Q: What does DFT (r2SCAN) give for MnIrO4 [Cmmm]?
A: The heat of formation is -1.44 eV per atom.

Task: estimate the DFT (r2SCAN) result for LuNbC₂ [R3̄m].
Answer: heat of formation -0.68 eV per atom

Q: What does HSEsol give for Mg₂Cd₂TeSe₃ [C2]?
A: The heat of formation is -0.99 eV per atom.

Q: What does r2SCAN+rVV10 give for Na3SbO4 [P2/c]?
A: The heat of formation is -1.88 eV per atom.
Measurements on Na3SbO4 (phase not stated) find a formation enthalpy of -352 kcal/mol, or -1.91 eV/atom (298 K).